F/a-HfO$_2$ at 6.7 F atoms nm⁻², surface F atom (bonded to Hf; 1.7 Å below the adsorbate-free surface's top heavy atom) beside intact adsorbed PH3, 0.84 nm⁻² coverage by r2SCAN ΔSCF on r2SCAN+rVV10 geometries (remark: its lab check passed, but had no case like this; one small patch, and a learned potential made the glass; the surface is metastable, as it has a lower form; a bond of the surface opens) → E$_B$(F 1s) (adsorbate-free surface E$_{vac}$ = 0, calibrated to one experimental line) 690.37 eV
amorphous SiO2 on monolayer MoS2, added F atom (bonded to 2 Mo at 2.12 to 2.13 Å with an angle of 95°; 1.8 Å into the monolayer MoS2 from the interface) at an S vacancy with added 2 F (charge -1; spin moment 1 μB; 0.7 Å into the monolayer MoS2 from the interface) in a stack by r2SCAN ΔSCF on HSE06+D3(BJ) geometries (remark: atoms' shifts narrowly missed their lab check; one small model of the interface; the mean of any spin-split line; includes a wider rearrangement of the stack; atoms move off their sites) → F 1s BE with respect to the VBM of monolayer MoS$_2$ (calibrated to one measured peak) 683.45 eV
fully strained Al$_{0.25}$Ga$_{0.75}$N on (0001) GaN, added F atom (bonded to 2 Ga at 1.92 to 1.94 Å with an angle of 141°; 2.2 Å into the GaN from the interface at the Ga face (0001) of GaN) at an N vacancy with added F (charge 0; 2.2 Å into the GaN from the interface at the Ga face (0001) of GaN) in a stack by r2SCAN ΔSCF on HSE06 geometries (remark: atoms' shifts narrowly missed their lab check; one small model of the interface; the alloy is an ordered stand-in) → F 1s line position on the binding-energy scale (GaN VBM at zero, calibrated to one measured line) 684.04 eV
amorphous Al$_2$O$_3$ on an amorphous In$_3$GaZn$_2$O$_8$ substrate, added F atom (bonded to 3 In at 2.20 to 2.27 Å; 6.8 Å into the amorphous In3GaZn2O8 from the other interface) at an O vacancy with added 2 F (charge 0; 6.6 Å into the amorphous In3GaZn2O8 from the interface) in a stack by HSE06 ΔSCF (remark: atoms' shifts narrowly missed their lab check; one small model of the interface; includes a wider rearrangement of the stack) → F 1s peak position (binding energy, amorphous In$_3$GaZn$_2$O$_8$ VBM at zero, calibrated to one experimental peak) 682.31 eV
bare MgO (100) substrate, F atom (in F5W; bonded to W; one of 2 alike) of the adsorbed product of the step WF6 → WF5* + F*, 0.71 nm⁻² coverage by PBEsol ΔSCF on r2SCAN+rVV10 geometries (remark: its lab check passed, but had no case like this; the product may have lower forms) → E$_B$(F 1s) (adsorbate-free surface E$_{vac}$ = 0, calibrated to one experimental line) 688.97 eV
bare (110)-oriented tantalum surface, F atom (bonded to 3 Ta of the surface; one of 2 alike) of reacted XeF2 (split into Xe (with no bond to the surface) and 2 × F (on Ta)), 0.81 nm⁻² coverage by r2SCAN ΔSCF on r2SCAN+rVV10 geometries (remark: its lab check passed, but had no case like this; other products may be lower) → F 1s binding energy (referenced to the Fermi level, calibrated to one measured line) 685.40 eV
($\bar{1}$11)-oriented monoclinic ZrO$_2$ after surface hydroxylation (4.5 × 10¹⁴ OH/cm² in bridging sites), F atom (in CF; bonded to C) of reacted CF2 (split into CHFO (with OH from the slab, on Zr) and F (on Zr)), 0.75 nm⁻² coverage by r2SCAN ΔSCF on r2SCAN+rVV10 geometries (remark: its lab check passed, but had no case like this; other products may be lower; less sure, as electrons probably drifted into a level that the hole pulls down) → E$_B$(F 1s) (adsorbate-free surface E$_{vac}$ = 0, calibrated to one experimental line) 693.42 eV
bare AlN (10$\bar{1}$0) substrate, F atom (in C5H2F5O2; bonded to C, and to Al of the surface) of reacted hexafluoroacetylacetone (enol) (split into C5H2F5O2 (on Al and N) and F (on Al)), 1.08 nm⁻² coverage by PBEsol ΔSCF on r2SCAN+rVV10 geometries (remark: its lab check passed, but had no case like this; other products may be lower) → E$_B$(F 1s) (adsorbate-free surface E$_{vac}$ = 0, calibrated to one experimental line) 693.05 eV
hydroxylated (111) surface of bixbyite-type In$_2$O$_3$ with a bridging OH coverage of 3.4 nm⁻², F atom (in C5HF6O2; bonded to C; one of 6 alike) of reacted hexafluoroacetylacetone (enol) (split into C5HF6O2 (on In) and H (on O)), 0.56 nm⁻² coverage by PBEsol ΔSCF on r2SCAN+rVV10 geometries (remark: its lab check passed, but had no case like this; other products may be lower) → E$_B$(F 1s) (adsorbate-free surface E$_{vac}$ = 0, calibrated to one experimental line) 692.44 eV
adsorbate-free cubic-phase TaN(100) with structural distortion, F atom (bonded to W, and to Ta of the surface; F-W 2.10 Å, F-surface Ta 2.13 Å; one of 4 alike) of intact adsorbed WF6, 0.65 nm⁻² coverage by PBEsol ΔSCF on r2SCAN+rVV10 geometries (remark: its lab check passed, but had no case like this; the thin slab distorts; the surface is metastable, as it has a lower form; a lower magnetic state wasn't used; the slab is probably too thin, so it may be 0.4 eV off; a bond of the surface opens) → F 1s binding energy (referenced to the Fermi level, calibrated to one measured line) 685.32 eV
bare In0.5Ga0.5As(110), F atom (in F3S, which has no bond to the surface; bonded to S; F-S 1.57 Å; one of 2 alike) of reacted SF6 (split into F3S (with no bond to the surface), F (on In), F (on As) and F (on Ga)), coverage 0.69 per nm² by PBEsol ΔSCF on r2SCAN+rVV10 geometries (remark: its lab check passed, but had no case like this; the alloy is an ordered stand-in; other products may be lower; less sure, as electrons probably drifted into a level that the hole pulls down; a charge-transfer final state, so the main line may lie higher) → E$_B$(F 1s) (adsorbate-free surface E$_{vac}$ = 0, calibrated to one experimental line) 692.69 eV
La-doped HfO2/SiO2 on Si(001), added F atom (bonded to 1 Si at 1.60 Å; 0.7 Å into the amorphous SiO2 from the Si/SiO2 interface at the channel's upper face) at a Si dangling bond (backed by two Si and one O) with added F (charge 0; 0.1 Å into the amorphous SiO2 from the Si/SiO2 interface at the channel's upper face) in a stack by PBEsol ΔSCF on HSE06 geometries (remark: atoms' shifts narrowly missed their lab check; one small model of the interface) → F 1s BE (vs. Si VBM, calibrated to one measured peak) 685.72 eV
HfO$_2$ on (001)-oriented Si, added F atom (bonded to 1 Si at 1.61 Å; 0.9 Å into the amorphous HfO2 from the interface) at a Si dangling bond (backed by three Si) with added F (charge 0; 0.1 Å into the amorphous HfO2 from the interface) in a stack by HSE06 ΔSCF (remark: atoms' shifts narrowly missed their lab check; one small model of the interface) → F 1s BE (vs. Si VBM, calibrated to one measured peak) 684.94 eV
clean NiSi(010) slab (Miller indices referred to the Pnma cell with b shortest), F atom (bonded to S; one of 3 alike) of intact adsorbed SF4, 0.89 nm⁻² coverage by RPBE ΔSCF on r2SCAN+rVV10 geometries (remark: its lab check passed, but had no case like this; the thin slab distorts; the surface is metastable, as it has a lower form; at best metastable, as a reacted form is lower) → F 1s binding energy (referenced to the Fermi level, calibrated to one measured line) 685.00 eV
Si$_4$O$_5$N$_2$ on (001)-oriented Si, added F atom (bonded to 1 Si at 1.58 Å; 3.9 Å into the amorphous Si4O5N2 from the interface) at an O vacancy with added 2 F (charge 0; 1.5 Å into the amorphous Si4O5N2 from the interface) in a stack by r2SCAN ΔSCF on HSE06 geometries (remark: atoms' shifts narrowly missed their lab check; one small model of the interface) → F 1s BE (vs. Si VBM, calibrated to one measured peak) 686.06 eV
Si2N2O on Si(001), added F atom (bonded to 1 Si at 1.61 Å; 0.5 Å into the amorphous Si2N2O from the interface) at a Si dangling bond (backed by three Si) with added F (charge 0; 0.3 Å into the Si from the interface) in a stack by PBEsol ΔSCF on HSE06 geometries (remark: atoms' shifts narrowly missed their lab check; one small model of the interface) → F 1s BE (vs. Si VBM, calibrated to one measured peak) 685.52 eV
bare (111)-oriented aluminum surface, F atom (bonded to Mo; F-Mo 1.85 Å) of intact adsorbed MoF6, 0.91 nm⁻² coverage by r2SCAN ΔSCF on r2SCAN+rVV10 geometries (remark: its lab check passed, but had no case like this; at best metastable, as a reacted form is lower) → F 1s binding energy (referenced to the Fermi level, calibrated to one measured line) 683.80 eV
a-InGaZnO$_4$ (6.9 OH/nm²), F atom (in F4W; bonded to W; accepting an H bond from O; one of 3 alike) of the adsorbed product of the step O-H* + O-WF5* → (O)2WF4* + HF (earlier: WF6 binds at O-H and loses F as HF), 0.86 nm⁻² coverage by HSE06 ΔSCF on r2SCAN+rVV10 geometries (remark: its lab check passed, but had no case like this; one small patch, and a learned potential made the glass; the surface is metastable, as it has a lower form; the product may have lower forms) → E$_B$(F 1s) (adsorbate-free surface E$_{vac}$ = 0, calibrated to one experimental line) 690.00 eV
pristine (0001) facet of hexagonal-phase La$_2$O$_3$, F atom (bonded to 3 La of the surface; F-surface La 2.38 to 2.55 Å) of reacted NF3 (split into NO (with O from the slab, on La and O) and 3 × F (on La)), 0.83 nm⁻² coverage by PBEsol ΔSCF on r2SCAN+rVV10 geometries (remark: its lab check passed, but had no case like this; other products may be lower; a little less sure, as it converged slowly) → E$_B$(F 1s) (adsorbate-free surface E$_{vac}$ = 0, calibrated to one experimental line) 689.13 eV
bare GaN (10$\bar{1}$0) substrate, F atom (in C5HF6O2; bonded to C; F-C 1.34 Å; one of 3 alike) of reacted hexafluoroacetylacetone (enol) (split into C5HF6O2 (on Ga and N) and H (on N)), 1.01 nm⁻² coverage by PBEsol ΔSCF on r2SCAN+rVV10 geometries (remark: its lab check passed, but had no case like this; other products may be lower) → E$_B$(F 1s) (adsorbate-free surface E$_{vac}$ = 0, calibrated to one experimental line) 692.44 eV
fluorinated wurtzite ZnO(0001), with 5.6 bridging F per nm², surface F atom (bonded to H and Zn; 0.7 Å above the adsorbate-free surface's top heavy atom; one of 2 alike) beside reacted acetic acid (split into C2H3O2 (on Zn) and H (on F)), coverage 0.92 per nm² by r2SCAN ΔSCF on r2SCAN+rVV10 geometries (remark: its lab check passed, but had no case like this; the slab has an unscreened polarization field; the slab's own field lowers the top's lines by roughly 0.2 eV against the substrate's; other products may be lower) → E$_B$(F 1s) (adsorbate-free surface E$_{vac}$ = 0, calibrated to one experimental line) 690.73 eV
pristine am-Al$_2$O$_3$ surface, F atom (in F5W; bonded to W, and to Al of the surface; F-W 2.00 Å, F-surface Al 1.99 Å) of reacted WF6 (split into F5W (on Al and O) and F (on Al)), 0.90 nm⁻² coverage by PBEsol ΔSCF on r2SCAN+rVV10 geometries (remark: its lab check passed, but had no case like this; one small patch, and a learned potential made the glass; other products may be lower; less sure, as electrons probably drifted into a level that the hole pulls down) → E$_B$(F 1s) (adsorbate-free surface E$_{vac}$ = 0, calibrated to one experimental line) 691.54 eV
bare (0001) face of beta-Si$_3$N$_4$, F atom (bonded to Si of the surface; one of 2 alike) of reacted XeF2 (split into Xe (on Si) and 2 × F (on Si)), 0.67 nm⁻² coverage by HSE06 ΔSCF on r2SCAN+rVV10 geometries (remark: its lab check passed, but had no case like this; the surface is metastable, as it has a lower form; other products may be lower) → E$_B$(F 1s) (adsorbate-free surface E$_{vac}$ = 0, calibrated to one experimental line) 691.86 eV
bare (110)-oriented tungsten surface, F atom (bonded to C; one of 3 alike) of intact adsorbed CF3COOH, 0.88 nm⁻² coverage by r2SCAN ΔSCF on r2SCAN+rVV10 geometries (remark: its lab check passed, but had no case like this) → F 1s binding energy (referenced to the Fermi level, calibrated to one measured line) 687.73 eV
bare TiN(100), F atom (bonded to Ta, and to Ti of the surface; one of 4 alike) of intact adsorbed TaF5, coverage 0.86 per nm² by RPBE ΔSCF on r2SCAN+rVV10 geometries (remark: its lab check passed, but had no case like this) → F 1s binding energy (referenced to the Fermi level, calibrated to one measured line) 685.75 eV
bare (100)-oriented copper surface, F atom (bonded to 2 Cu of the surface; one of 2 alike) of reacted F2 (split into 2 × F (on Cu)), 0.99 nm⁻² coverage by r2SCAN ΔSCF on r2SCAN+rVV10 geometries (remark: its lab check passed, but had no case like this; other products may be lower) → F 1s binding energy (referenced to the Fermi level, calibrated to one measured line) 682.80 eV
bare C54-phase TiSi$_2$(001), F atom (bonded to C) of intact adsorbed CF, 0.64 nm⁻² coverage by PBEsol ΔSCF on r2SCAN+rVV10 geometries (remark: its lab check passed, but had no case like this; the thin slab distorts; the surface is metastable, as it has a lower form; at best metastable, as a reacted form is lower) → F 1s binding energy (referenced to the Fermi level, calibrated to one measured line) 685.51 eV
bare (111)-oriented platinum surface, F atom (in F5W; bonded to W; F-W 1.87 Å) of the adsorbed product of the step WF6 → WF5* + F*, 0.94 nm⁻² coverage by r2SCAN ΔSCF on r2SCAN+rVV10 geometries (remark: its lab check passed, but had no case like this; the program warned about the relaxation's electronic state; the product may have lower forms; a charge-transfer final state, so the main line may lie higher) → F 1s binding energy (referenced to the Fermi level, calibrated to one measured line) 683.52 eV
bare InP (110) substrate, F atom (bonded to C; one of 6 alike) of intact adsorbed hexafluoroacetylacetone (enol), 0.68 nm⁻² coverage by PBEsol ΔSCF on r2SCAN+rVV10 geometries (remark: its lab check passed, but had no case like this) → E$_B$(F 1s) (adsorbate-free surface E$_{vac}$ = 0, calibrated to one experimental line) 692.57 eV
amorphous HfO$_2$ on an amorphous InGaZnO$_4$ substrate, added F atom (bonded to 2 Hf at 2.06 to 2.26 Å with an angle of 119°; 2.7 Å into the amorphous HfO2 from the interface) at an O vacancy with added 2 F (charge +2; 0.9 Å into the amorphous HfO2 from the interface) in a stack by r2SCAN ΔSCF on HSE06 geometries (remark: atoms' shifts narrowly missed their lab check; one small model of the interface; includes a wider rearrangement of the stack; atoms move off their sites) → core-level F 1s binding energy (on a scale that puts the mean O 1s line of the amorphous HfO2 at 531 eV, calibrated to one measured line of each element) 686.21 eV
monoclinic HfO$_2$(010) between platinum(111) electrodes, added F atom (bonded to 2 Hf at 2.11 to 2.35 Å with an angle of 144°; 2.4 Å into the monoclinic HfO2(010) from the electrode's outer plane) at F on O's site (2.4 Å into the monoclinic HfO2(010) from the electrode's outer plane) in a stack by r2SCAN ΔSCF (remark: atoms' shifts narrowly missed their lab check; one small model of the interface; the oxide's binding energies are probably too high) → F 1s BE (vs. E$_F$, calibrated to one measured line) 684.09 eV
hydroxylated anatase TiO$_2$(001) surface (4.7 terminal OH/nm²), F atom (bonded to Mo, and to Ti of the surface; F-Mo 2.06 Å, F-surface Ti 2.07 Å) of intact adsorbed MoF6, 0.78 nm⁻² coverage by r2SCAN ΔSCF on r2SCAN+rVV10 geometries (remark: its lab check passed, but had no case like this; the real surface's full reconstruction is left out; at best metastable, as a reacted form is lower) → E$_B$(F 1s) (adsorbate-free surface E$_{vac}$ = 0, calibrated to one experimental line) 690.59 eV